InAlPSb (R3m) was studied in SevenNet-0 (machine-learned potential) (remark: without LO-TO splitting), where its highest optical phonon frequency at Γ equals 401 cm-1.